{"compound": "hafnon (hafnium silicate)", "system": "substitutional N impurity at the O site (N_O), charge +2, spin 1/2, about C1 symmetry, nucleus: Si with 4 O at 1.60 to 1.77 Å, 2.57 Å from the atom with the most spin", "method": "DD-PBE0 on HSE06 geometries", "remark": "a lower, rearranged state exists", "atomic spin population (Voronoi partitioning) [electrons]": 0.010}
{"compound": "beta-silicon nitride", "space_group": "P63/m, No. 176", "system": "Si monovacancy adjacent to a substitutional C impurity at the Si site (V_Si–C_Si), charge 0, spin 1, about C1 symmetry, nucleus: Si with 4 N at 1.70 to 1.80 Å, 1.7 Å from the atom with the most spin", "method": "DFT-HSE06", "remark": "the ground state is unsure", "atomic spin population (Voronoi partitioning) [electrons]": 0.003, "site-projected net spin of s character (PAW sphere) [electrons]": -0.004, "p-orbital spin population in the atom's PAW sphere [electrons]": -0.006, "d-projected spin magnetization within the atom's PAW sphere [electrons]": 0.009}
{"compound": "monoclinic gallium oxide", "system": "substitutional Ni impurity at the Ga site (Ni_Ga), charge 0, spin 1/2, on the Ga site with 6 O at a mean 2.00 Å, about C1 symmetry, nucleus: Ni with 6 O at 1.89 to 2.12 Å, part of the defect and with the most spin", "method": "DD-PBE0 on HSE06 geometries", "atomic spin population (Voronoi partitioning) [electrons]": 0.908}
{"compound": "silicon", "system": "C in an interstitial position adjacent to an As substitutional (C_i–As_Si), charge 0, spin 1/2, about Cs symmetry, nucleus: Si with 1 C at 1.86 Å and 3 Si at 2.32 to 2.43 Å, 1.86 Å from the atom with the most spin", "method": "DFT-HSE06", "remark": "sensitive to the k-mesh", "atomic spin population (Voronoi partitioning) [electrons]": 0.010, "site-projected net spin of s character (PAW sphere) [electrons]": -0.004, "p-orbital spin population in the atom's PAW sphere [electrons]": -0.011, "d-projected spin magnetization within the atom's PAW sphere [electrons]": 0.012}